Relaxed structures from a DFT study of SiH2Cl2 adsorbed on bare TiC(100)

They can include metastable forms and reference structures, such as a clean host or a free molecule. Learned potentials proposed many of the starting structures, and made any amorphous part.

A slab (C52Cl2H2SiTi52), relaxed in r2SCAN+rVV10 with the first 52 atoms held:
109
Lattice="11.0156 0 0 0 11.0156 0 0 0 28" pbc="T T F"
C 0 0 5
Ti 2.118 0.424 5
C 4.237 0.847 5
Ti 6.355 1.271 5
C 8.473 1.695 5
Ti 10.592 2.118 5
C 1.695 2.542 5
Ti 3.813 2.966 5
C 5.931 3.389 5
Ti 8.05 3.813 5
C 10.168 4.237 5
Ti 1.271 4.66 5
C 3.389 5.084 5
Ti 5.508 5.508 5
C 7.626 5.931 5
Ti 9.745 6.355 5
C 0.847 6.779 5
Ti 2.966 7.203 5
C 5.084 7.626 5
Ti 7.203 8.05 5
C 9.321 8.473 5
Ti 0.424 8.897 5
C 2.542 9.321 5
Ti 4.66 9.745 5
C 6.779 10.168 5
Ti 8.897 10.592 5
Ti 0 0 7.16
C 2.118 0.424 7.16
Ti 4.237 0.847 7.16
C 6.355 1.271 7.16
Ti 8.473 1.695 7.16
C 10.592 2.118 7.16
Ti 1.695 2.542 7.16
C 3.813 2.966 7.16
Ti 5.931 3.389 7.16
C 8.05 3.813 7.16
Ti 10.168 4.237 7.16
C 1.271 4.66 7.16
Ti 3.389 5.084 7.16
C 5.508 5.508 7.16
Ti 7.626 5.931 7.16
C 9.745 6.355 7.16
Ti 0.847 6.779 7.16
C 2.966 7.203 7.16
Ti 5.084 7.626 7.16
C 7.203 8.05 7.16
Ti 9.321 8.473 7.16
C 0.424 8.897 7.16
Ti 2.542 9.321 7.16
C 4.66 9.745 7.16
Ti 6.779 10.168 7.16
C 8.897 10.592 7.16
Ti 2.11 0.421 9.308
C 4.239 0.847 9.315
Ti 6.352 1.271 9.291
C 8.471 1.695 9.316
Ti 10.591 2.115 9.294
C 1.696 2.542 9.314
Ti 3.815 2.966 9.289
C 5.931 3.389 9.315
Ti 8.048 3.813 9.289
C 10.167 4.236 9.314
Ti 1.272 4.664 9.294
C 3.391 5.084 9.316
Ti 5.51 5.508 9.291
C 7.623 5.931 9.315
Ti 9.753 6.358 9.308
C 0.847 6.784 9.332
Ti 2.958 7.203 9.308
C 5.088 7.628 9.317
Ti 7.199 8.049 9.292
C 9.328 8.475 9.341
Ti 0.424 8.897 9.329
C 2.535 9.319 9.341
Ti 4.664 9.746 9.292
C 6.774 10.166 9.317
Ti 8.905 10.592 9.308
C 0.001 11.011 9.332
Ti 4.236 0.853 11.394
Ti 8.46 1.701 11.392
Ti 1.703 2.552 11.388
Ti 5.931 3.389 11.395
Ti 10.16 4.226 11.388
Ti 3.403 5.077 11.392
Ti 7.626 5.926 11.394
Ti 5.085 7.622 11.396
Ti 9.279 8.466 11.427
Ti 2.583 9.328 11.425
Ti 6.777 10.173 11.395
Ti 11.002 0.065 11.483
C 2.143 0.441 11.478
C 6.353 1.275 11.494
C 10.584 2.142 11.475
C 3.818 2.967 11.493
C 8.045 3.811 11.493
C 1.279 4.637 11.475
C 5.51 5.504 11.494
C 9.719 6.338 11.477
Ti 0.86 6.714 11.483
C 2.995 7.192 11.479
C 7.199 8.049 11.503
C 4.663 9.746 11.502
C 8.867 10.602 11.478
C 0.424 8.897 11.593
Si 0.416 8.896 13.451
H 10.019 8.615 13.882
H 1.819 9.176 13.903
Cl 10.995 0.063 14.018
Cl 0.849 6.712 14.018

A slab (C52Cl2H2SiTi52), relaxed in r2SCAN+rVV10 with the first 52 atoms held:
109
Lattice="11.0156 0 0 0 11.0156 0 0 0 28" pbc="T T F"
C 0 0 5
Ti 2.118 0.424 5
C 4.237 0.847 5
Ti 6.355 1.271 5
C 8.473 1.695 5
Ti 10.592 2.118 5
C 1.695 2.542 5
Ti 3.813 2.966 5
C 5.931 3.389 5
Ti 8.05 3.813 5
C 10.168 4.237 5
Ti 1.271 4.66 5
C 3.389 5.084 5
Ti 5.508 5.508 5
C 7.626 5.931 5
Ti 9.745 6.355 5
C 0.847 6.779 5
Ti 2.966 7.203 5
C 5.084 7.626 5
Ti 7.203 8.05 5
C 9.321 8.473 5
Ti 0.424 8.897 5
C 2.542 9.321 5
Ti 4.66 9.745 5
C 6.779 10.168 5
Ti 8.897 10.592 5
Ti 0 0 7.16
C 2.118 0.424 7.16
Ti 4.237 0.847 7.16
C 6.355 1.271 7.16
Ti 8.473 1.695 7.16
C 10.592 2.118 7.16
Ti 1.695 2.542 7.16
C 3.813 2.966 7.16
Ti 5.931 3.389 7.16
C 8.05 3.813 7.16
Ti 10.168 4.237 7.16
C 1.271 4.66 7.16
Ti 3.389 5.084 7.16
C 5.508 5.508 7.16
Ti 7.626 5.931 7.16
C 9.745 6.355 7.16
Ti 0.847 6.779 7.16
C 2.966 7.203 7.16
Ti 5.084 7.626 7.16
C 7.203 8.05 7.16
Ti 9.321 8.473 7.16
C 0.424 8.897 7.16
Ti 2.542 9.321 7.16
C 4.66 9.745 7.16
Ti 6.779 10.168 7.16
C 8.897 10.592 7.16
C 0.001 0.001 9.32
Ti 2.116 0.437 9.306
C 4.236 0.849 9.32
Ti 6.357 1.271 9.291
C 8.47 1.694 9.314
Ti 10.61 2.128 9.322
C 1.692 2.551 9.335
Ti 3.797 2.961 9.315
C 5.938 3.39 9.313
Ti 8.048 3.809 9.294
C 10.179 4.237 9.345
Ti 1.265 4.649 9.323
C 3.381 5.08 9.338
Ti 5.515 5.509 9.286
C 7.622 5.93 9.316
Ti 9.749 6.351 9.306
C 0.848 6.773 9.32
Ti 2.96 7.205 9.3
C 5.085 7.627 9.315
Ti 7.2 8.051 9.29
C 9.319 8.477 9.313
Ti 0.421 8.903 9.286
C 2.543 9.32 9.312
Ti 4.661 9.745 9.289
C 6.779 10.168 9.314
Ti 8.897 10.592 9.29
Ti 4.251 0.839 11.398
Ti 8.473 1.686 11.392
Ti 5.933 3.385 11.391
Ti 3.442 5.093 11.393
Ti 7.62 5.939 11.391
Ti 0.834 6.847 11.417
Ti 5.086 7.632 11.393
Ti 9.31 8.478 11.391
Ti 2.548 9.332 11.388
Ti 6.779 10.168 11.394
Ti 11.007 11.008 11.397
C 2.129 0.385 11.463
C 6.357 1.265 11.493
C 10.56 2.096 11.485
C 3.852 2.962 11.475
C 8.04 3.811 11.495
Ti 10.106 4.224 11.455
C 5.512 5.51 11.497
C 9.716 6.378 11.472
C 2.988 7.215 11.488
C 7.2 8.054 11.493
C 0.419 8.906 11.496
C 4.667 9.745 11.493
C 8.893 10.589 11.493
Ti 1.713 2.48 11.605
C 1.285 4.66 11.646
Si 1.13 5.085 13.419
H 0.835 6.599 13.407
Cl 1.8 2.28 13.973
Cl 10.322 4.439 14.221
H 2.254 5.013 14.367

A slab (C52Cl2H2SiTi52), relaxed in rev-vdW-DF2 with the first 52 atoms held:
109
Lattice="11.0101 0 0 0 11.0101 0 0 0 27.986" pbc="T T F"
C 0 0 4.998
Ti 2.117 0.424 4.998
C 4.235 0.847 4.998
Ti 6.352 1.27 4.998
C 8.469 1.694 4.998
Ti 10.587 2.117 4.998
C 1.694 2.541 4.998
Ti 3.811 2.965 4.998
C 5.928 3.387 4.998
Ti 8.046 3.811 4.998
C 10.163 4.235 4.998
Ti 1.27 4.658 4.998
C 3.387 5.082 4.998
Ti 5.505 5.505 4.998
C 7.622 5.928 4.998
Ti 9.74 6.352 4.998
C 0.847 6.776 4.998
Ti 2.965 7.199 4.998
C 5.082 7.622 4.998
Ti 7.199 8.046 4.998
C 9.316 8.469 4.998
Ti 0.424 8.893 4.998
C 2.541 9.316 4.998
Ti 4.658 9.74 4.998
C 6.776 10.163 4.998
Ti 8.893 10.587 4.998
Ti 0 0 7.156
C 2.117 0.424 7.156
Ti 4.235 0.847 7.156
C 6.352 1.27 7.156
Ti 8.469 1.694 7.156
C 10.587 2.117 7.156
Ti 1.694 2.541 7.156
C 3.811 2.965 7.156
Ti 5.928 3.387 7.156
C 8.046 3.811 7.156
Ti 10.163 4.235 7.156
C 1.27 4.658 7.156
Ti 3.387 5.082 7.156
C 5.505 5.505 7.156
Ti 7.622 5.928 7.156
C 9.74 6.352 7.156
Ti 0.847 6.776 7.156
C 2.965 7.199 7.156
Ti 5.082 7.622 7.156
C 7.199 8.046 7.156
Ti 9.316 8.469 7.156
C 0.424 8.893 7.156
Ti 2.541 9.316 7.156
C 4.658 9.74 7.156
Ti 6.776 10.163 7.156
C 8.893 10.587 7.156
Ti 2.121 0.426 9.298
C 4.234 0.848 9.326
Ti 6.348 1.273 9.298
C 8.471 1.693 9.308
Ti 10.586 2.116 9.285
C 1.694 2.541 9.323
Ti 3.811 2.965 9.323
C 5.928 3.388 9.323
Ti 8.046 3.812 9.285
C 10.162 4.236 9.308
Ti 1.275 4.655 9.298
C 3.388 5.08 9.326
Ti 5.501 5.502 9.297
C 7.623 5.932 9.309
Ti 9.739 6.353 9.284
C 0.848 6.776 9.312
Ti 2.965 7.197 9.29
C 5.081 7.625 9.313
Ti 7.199 8.048 9.285
C 9.316 8.469 9.31
Ti 0.424 8.891 9.285
C 2.542 9.314 9.313
Ti 4.657 9.742 9.29
C 6.774 10.162 9.312
Ti 8.893 10.585 9.284
C 11.009 11.008 9.309
Ti 4.239 0.821 11.448
Ti 8.476 1.687 11.383
Ti 1.629 2.528 11.433
Ti 5.993 3.401 11.433
Ti 10.157 4.242 11.383
Ti 3.383 5.108 11.448
Ti 7.627 5.939 11.385
Ti 0.843 6.775 11.389
Ti 5.086 7.625 11.391
Ti 9.316 8.47 11.388
Ti 2.537 9.314 11.391
Ti 6.78 10.164 11.389
Ti 11.005 10.999 11.385
C 2.1 0.399 11.487
C 6.373 1.254 11.487
C 10.569 2.111 11.488
C 3.811 2.965 11.485
C 8.064 3.817 11.488
C 1.249 4.674 11.487
C 5.522 5.529 11.487
C 9.739 6.357 11.495
C 2.963 7.203 11.506
C 7.202 8.048 11.497
C 0.42 8.89 11.497
C 4.659 9.736 11.506
C 8.893 10.582 11.495
Si 3.811 2.965 13.333
H 4.117 1.433 13.505
H 3.507 4.495 13.507
Cl 1.809 2.567 14.135
Cl 5.812 3.364 14.136

A slab (C52Cl2H2SiTi52), relaxed in vdW-DF2 with the first 52 atoms held:
109
Lattice="11.2415 0 0 0 11.2415 0 0 0 28.574" pbc="T T F"
C 0 0 5.103
Ti 2.161 0.433 5.103
C 4.324 0.864 5.103
Ti 6.485 1.297 5.103
C 8.647 1.73 5.103
Ti 10.809 2.161 5.103
C 1.73 2.594 5.103
Ti 3.891 3.027 5.103
C 6.053 3.459 5.103
Ti 8.215 3.891 5.103
C 10.376 4.324 5.103
Ti 1.297 4.755 5.103
C 3.459 5.188 5.103
Ti 5.621 5.621 5.103
C 7.782 6.053 5.103
Ti 9.945 6.485 5.103
C 0.864 6.918 5.103
Ti 3.027 7.351 5.103
C 5.188 7.782 5.103
Ti 7.351 8.215 5.103
C 9.512 8.647 5.103
Ti 0.433 9.079 5.103
C 2.594 9.512 5.103
Ti 4.755 9.945 5.103
C 6.918 10.376 5.103
Ti 9.079 10.809 5.103
Ti 0 0 7.307
C 2.161 0.433 7.307
Ti 4.324 0.864 7.307
C 6.485 1.297 7.307
Ti 8.647 1.73 7.307
C 10.809 2.161 7.307
Ti 1.73 2.594 7.307
C 3.891 3.027 7.307
Ti 6.053 3.459 7.307
C 8.215 3.891 7.307
Ti 10.376 4.324 7.307
C 1.297 4.755 7.307
Ti 3.459 5.188 7.307
C 5.621 5.621 7.307
Ti 7.782 6.053 7.307
C 9.945 6.485 7.307
Ti 0.864 6.918 7.307
C 3.027 7.351 7.307
Ti 5.188 7.782 7.307
C 7.351 8.215 7.307
Ti 9.512 8.647 7.307
C 0.433 9.079 7.307
Ti 2.594 9.512 7.307
C 4.755 9.945 7.307
Ti 6.918 10.376 7.307
C 9.079 10.809 7.307
Ti 2.16 0.448 9.502
C 4.32 0.879 9.537
Ti 6.481 1.314 9.502
C 8.647 1.729 9.503
Ti 10.816 2.161 9.484
C 1.74 2.596 9.528
Ti 3.891 3.027 9.498
C 6.043 3.457 9.528
Ti 8.208 3.891 9.484
C 10.378 4.324 9.503
Ti 1.301 4.739 9.502
C 3.462 5.174 9.537
Ti 5.622 5.605 9.501
C 7.782 6.055 9.506
Ti 9.945 6.487 9.472
C 0.864 6.922 9.503
Ti 3.024 7.358 9.473
C 5.187 7.789 9.505
Ti 7.35 8.218 9.475
C 9.512 8.647 9.503
Ti 0.432 9.076 9.475
C 2.597 9.505 9.505
Ti 4.758 9.936 9.473
C 6.918 10.373 9.503
Ti 9.079 10.807 9.472
C 0 11.24 9.506
Ti 4.334 0.812 11.633
Ti 8.663 1.719 11.608
Ti 10.361 4.335 11.608
Ti 3.449 5.242 11.633
Ti 7.792 6.072 11.613
Ti 0.858 6.917 11.614
Ti 5.194 7.785 11.617
Ti 9.512 8.648 11.616
Ti 2.589 9.509 11.617
Ti 6.925 10.377 11.614
Ti 11.232 11.222 11.613
C 2.153 0.397 11.7
C 6.503 1.265 11.698
C 10.781 2.152 11.692
C 8.243 3.901 11.692
C 1.279 4.788 11.698
C 5.629 5.656 11.7
C 9.942 6.491 11.718
C 3.026 7.35 11.729
C 7.355 8.216 11.719
C 0.428 9.077 11.719
C 4.756 9.944 11.729
C 9.082 10.803 11.718
Ti 1.656 2.579 11.758
Ti 6.127 3.474 11.758
C 3.891 3.027 11.986
Si 3.891 3.027 13.867
Cl 1.522 2.561 14.296
Cl 6.259 3.495 14.297
H 4.146 1.736 14.531
H 3.637 4.317 14.533

A slab (C52Cl2H2SiTi52), relaxed in rev-vdW-DF2 with the first 52 atoms held:
109
Lattice="11.0101 0 0 0 11.0101 0 0 0 27.986" pbc="T T F"
C 0 0 4.998
Ti 2.117 0.424 4.998
C 4.235 0.847 4.998
Ti 6.352 1.27 4.998
C 8.469 1.694 4.998
Ti 10.587 2.117 4.998
C 1.694 2.541 4.998
Ti 3.811 2.965 4.998
C 5.928 3.387 4.998
Ti 8.046 3.811 4.998
C 10.163 4.235 4.998
Ti 1.27 4.658 4.998
C 3.387 5.082 4.998
Ti 5.505 5.505 4.998
C 7.622 5.928 4.998
Ti 9.74 6.352 4.998
C 0.847 6.776 4.998
Ti 2.965 7.199 4.998
C 5.082 7.622 4.998
Ti 7.199 8.046 4.998
C 9.316 8.469 4.998
Ti 0.424 8.893 4.998
C 2.541 9.316 4.998
Ti 4.658 9.74 4.998
C 6.776 10.163 4.998
Ti 8.893 10.587 4.998
Ti 0 0 7.156
C 2.117 0.424 7.156
Ti 4.235 0.847 7.156
C 6.352 1.27 7.156
Ti 8.469 1.694 7.156
C 10.587 2.117 7.156
Ti 1.694 2.541 7.156
C 3.811 2.965 7.156
Ti 5.928 3.387 7.156
C 8.046 3.811 7.156
Ti 10.163 4.235 7.156
C 1.27 4.658 7.156
Ti 3.387 5.082 7.156
C 5.505 5.505 7.156
Ti 7.622 5.928 7.156
C 9.74 6.352 7.156
Ti 0.847 6.776 7.156
C 2.965 7.199 7.156
Ti 5.082 7.622 7.156
C 7.199 8.046 7.156
Ti 9.316 8.469 7.156
C 0.424 8.893 7.156
Ti 2.541 9.316 7.156
C 4.658 9.74 7.156
Ti 6.776 10.163 7.156
C 8.893 10.587 7.156
C 0.001 0.001 9.313
Ti 2.115 0.436 9.298
C 4.234 0.848 9.313
Ti 6.354 1.27 9.284
C 8.467 1.693 9.307
Ti 10.602 2.126 9.312
C 1.692 2.548 9.331
Ti 3.797 2.96 9.305
C 5.933 3.388 9.306
Ti 8.045 3.808 9.287
C 10.172 4.235 9.336
Ti 1.264 4.648 9.319
C 3.38 5.078 9.328
Ti 5.512 5.506 9.279
C 7.619 5.928 9.309
Ti 9.744 6.348 9.297
C 0.847 6.77 9.312
Ti 2.959 7.202 9.291
C 5.082 7.623 9.309
Ti 7.197 8.047 9.283
C 9.315 8.472 9.307
Ti 0.421 8.897 9.28
C 2.541 9.315 9.305
Ti 4.659 9.74 9.283
C 6.775 10.163 9.308
Ti 8.892 10.586 9.283
Ti 4.247 0.839 11.39
Ti 8.468 1.686 11.384
Ti 5.93 3.384 11.383
Ti 10.105 4.223 11.444
Ti 3.438 5.089 11.383
Ti 7.617 5.935 11.383
Ti 0.835 6.838 11.406
Ti 5.084 7.627 11.386
Ti 9.307 8.474 11.383
Ti 2.545 9.325 11.38
Ti 6.775 10.163 11.387
Ti 11.003 11.003 11.388
C 2.128 0.383 11.463
C 6.353 1.264 11.494
C 10.554 2.096 11.485
C 3.849 2.961 11.476
C 8.034 3.808 11.493
C 5.511 5.507 11.496
C 9.711 6.374 11.475
C 2.986 7.21 11.491
C 7.197 8.05 11.494
C 0.419 8.903 11.496
C 4.664 9.739 11.494
C 8.888 10.584 11.494
Ti 1.711 2.484 11.587
C 1.285 4.657 11.631
Si 1.125 5.082 13.415
H 0.823 6.604 13.404
Cl 1.789 2.272 13.962
Cl 10.292 4.425 14.208
H 2.25 4.997 14.375

A slab (C52Cl2H2SiTi52), relaxed in vdW-DF2 with the first 52 atoms held:
109
Lattice="11.2415 0 0 0 11.2415 0 0 0 28.574" pbc="T T F"
C 0 0 5.103
Ti 2.161 0.433 5.103
C 4.324 0.864 5.103
Ti 6.485 1.297 5.103
C 8.647 1.73 5.103
Ti 10.809 2.161 5.103
C 1.73 2.594 5.103
Ti 3.891 3.027 5.103
C 6.053 3.459 5.103
Ti 8.215 3.891 5.103
C 10.376 4.324 5.103
Ti 1.297 4.755 5.103
C 3.459 5.188 5.103
Ti 5.621 5.621 5.103
C 7.782 6.053 5.103
Ti 9.945 6.485 5.103
C 0.864 6.918 5.103
Ti 3.027 7.351 5.103
C 5.188 7.782 5.103
Ti 7.351 8.215 5.103
C 9.512 8.647 5.103
Ti 0.433 9.079 5.103
C 2.594 9.512 5.103
Ti 4.755 9.945 5.103
C 6.918 10.376 5.103
Ti 9.079 10.809 5.103
Ti 0 0 7.307
C 2.161 0.433 7.307
Ti 4.324 0.864 7.307
C 6.485 1.297 7.307
Ti 8.647 1.73 7.307
C 10.809 2.161 7.307
Ti 1.73 2.594 7.307
C 3.891 3.027 7.307
Ti 6.053 3.459 7.307
C 8.215 3.891 7.307
Ti 10.376 4.324 7.307
C 1.297 4.755 7.307
Ti 3.459 5.188 7.307
C 5.621 5.621 7.307
Ti 7.782 6.053 7.307
C 9.945 6.485 7.307
Ti 0.864 6.918 7.307
C 3.027 7.351 7.307
Ti 5.188 7.782 7.307
C 7.351 8.215 7.307
Ti 9.512 8.647 7.307
C 0.433 9.079 7.307
Ti 2.594 9.512 7.307
C 4.755 9.945 7.307
Ti 6.918 10.376 7.307
C 9.079 10.809 7.307
C 0.002 0.001 9.511
Ti 2.159 0.451 9.497
C 4.323 0.867 9.51
Ti 6.488 1.297 9.475
C 8.643 1.729 9.505
Ti 10.835 2.174 9.517
C 1.726 2.606 9.523
Ti 3.867 3.021 9.509
C 6.061 3.46 9.503
Ti 8.212 3.886 9.479
C 10.392 4.323 9.543
Ti 1.291 4.741 9.506
C 3.446 5.182 9.533
Ti 5.63 5.62 9.47
C 7.777 6.051 9.506
Ti 9.951 6.48 9.497
C 0.865 6.912 9.514
Ti 3.018 7.352 9.488
C 5.19 7.783 9.504
Ti 7.347 8.216 9.474
C 9.51 8.651 9.502
Ti 0.43 9.086 9.468
C 2.595 9.511 9.499
Ti 4.757 9.945 9.472
C 6.918 10.377 9.503
Ti 9.079 10.81 9.474
Ti 4.345 0.853 11.62
Ti 8.647 1.717 11.615
Ti 6.054 3.452 11.615
Ti 3.517 5.197 11.618
Ti 7.773 6.062 11.613
Ti 0.852 7.001 11.644
Ti 5.19 7.79 11.615
Ti 9.496 8.652 11.611
Ti 2.603 9.527 11.607
Ti 6.918 10.375 11.616
Ti 11.23 11.229 11.618
C 2.175 0.388 11.683
C 6.489 1.289 11.72
C 10.777 2.136 11.716
C 3.934 3.02 11.705
C 8.208 3.889 11.723
Ti 10.305 4.306 11.682
C 5.623 5.622 11.725
C 9.91 6.511 11.693
C 3.052 7.366 11.709
C 7.347 8.219 11.719
C 0.428 9.087 11.724
C 4.763 9.944 11.719
C 9.075 10.805 11.718
Ti 1.756 2.514 11.896
C 1.314 4.759 11.954
Si 1.127 5.247 13.725
H 0.85 6.75 13.699
Cl 1.877 2.208 14.279
Cl 10.532 4.549 14.566
H 2.22 5.093 14.696
